First-principles data

OH-terminated wurtzite ZnO(0001) with a bridging hydroxyl density of 5.6 nm⁻², reaction [C6H6N]* + MoCl5 → Cl* + [C6H6N]MoCl4 at a full inhibitor layer of aniline (bound by aniline + OH* → C6H6N* + H2O; 4.9 per nm²), less one molecule per cell,, 1.44 nm² cell, gas at 10 Pa by transition-state theory on HSE06-D3(BJ)//r²SCAN+rVV10 (remark: not checked against measurements; from a constrained structure, not a true saddle; in the adsorbed product the ligand only bridges to the surface; its electronic state is in doubt; other bonds change too; the adsorbed precursor is ionized, so this holds only at about one per cell; the polar slab has an unscreened field; the reference layer relaxed to a lower form; with estimated vibrations) -> log10 of the net rate per site in s⁻¹, ignoring competing reactions (250 °C) -2.2, log10 of the net rate per site in s⁻¹, ignoring competing reactions (400 °C) -1.9, log10 of the net rate per site in s⁻¹, ignoring competing reactions (550 °C) -1.6